Simulation summary

- BeMgSi2P4 [I-4], gold-on-magnesium substitution, 1 out of 4: MACE-MPA-0 (machine-learned potential) substitution energy 1.0 eV
- HfGe2SiO8 [C2/m], tin-on-germanium substitution, 1 out of 4: DFT (LDA) (remark: doubtful: it includes the strain energy of another functional's geometry) substitution energy 0.5 eV
- germanium disulfide (GeS2) [P42/nmc], bismuth-on-germanium substitution, 1 out of 8: PBEsol+D3 (remark: doubtful: it includes the strain energy of another functional's geometry) substitution energy 1.6 eV
- diplatinum silicide (Pt2Si) [P31m], zinc-on-platinum substitution (4-fold site), 1 out of 18: DFT-r2SCAN substitution energy 1.0 eV